We ran DFT (r2SCAN) on CaScO(BO3) in Pnma and found that its formation energy is -3.36 eV/atom.